Bi2STeI2 in P3m1 | HSE06+D3 (remark: without LO-TO splitting) | highest zone-center phonon 229 cm-1
RbMgTeI in P3m1, no. 156 | GGA-PBEsol | electron effective mass 0.22 m_e